Calculated properties

Compound	Case	Method	Remark	C_Q(¹⁷O) [MHz]
low-density amorphous InGaZnO₄ (5.24 g/cm³)	O atom (bonded to 3 Zn; 2.98 Å from the defect) at an O vacancy (charge 0; the missing O was bonded to 1 In, 1 Ga and 1 Zn; nearest metals Ga at 1.5 Å, Zn at 1.7 Å, In at 2.3 Å, Zn at 3.0 Å and Zn at 3.2 Å)	LAK on r2SCAN geometries	such values missed their lab check; a learned potential made the glass; the structure isn't a minimum in HSE06; the sign means little, as η is near 1	2.87